Simulation summary

alpha-GaAsO4, Er-on-Ga substitution, at the chemical potential limit most favorable to the defect | r2SCAN with HSE06 band edges | formation energy for EF in the middle of the band gap: 1.74 eV
Cr2ScRbO8(10-12) slab (#164), O termination above O and CrO2, from the bulk band edges | HSE06 | valence band maximum below the vacuum level: 8.63 eV
Ge2P2S6 (#7), S vacancy, Wyckoff site 2a, x = 0.97, y = 0.23, z = 0.55 | HSE06 (remark: further charges may be stable) | double acceptor level (-1/-2) above Ev: 2.47 eV | double acceptor level (-1/-2) below Ec: 0.42 eV
MoTaN(101) slab (#129), MoN termination above Ta | r2SCAN | outward relaxation of surface Mo atoms relative to the slab center: -0.09 angstrom | outward relaxation of surface N atoms relative to the slab center: -0.22 angstrom
ordered Ta0.2Nb0.8(121) slab (#87), TaNb4 termination above TaNb4 | r2SCAN | vacuum work function: 4.62 eV
zinc-blende GaP (#216), Cd-on-Ga substitution adjacent to a N-on-P substitution | HSE06 | binding energy of the complex for Fermi level at the valence band maximum (isolated defects minus complex): 0.45 eV | binding energy of the complex for Fermi level in the middle of the gap (isolated defects minus complex): 0.45 eV | binding energy of the complex for Fermi level at the conduction band minimum (isolated defects minus complex): 0.45 eV | binding energy of the complex for neutral pair from neutral constituents (isolated defects minus complex): 0.45 eV
AsS2 (#4), S vacancy, at (0.4, 0.82, 0.25) on Wyckoff site 2a, growth optimized to form this defect | r2SCAN+rVV10 with HSE06 band edges (remark: further charges may be stable; From another starting structure this defect rearranged the whole cell, so a lower form exists, its energies are upper limits, and its levels may be wrong) | formation energy for EF in the middle of the band gap: 0.20 eV
Bi5SnLa8(110) slab (#82), a half layer of Bi termination above La | r2SCAN+rVV10 | γ_avg: 0.94 J/m2 | directionally averaged mean tensile surface stress f: 0.4 N/m